Simulation summary

* cadmium indium aluminum telluride CdInAlTe4 (No. 82): the RPA on the bulk modulus (on r²SCAN's orbitals) B_0 (RPA) 32 GPa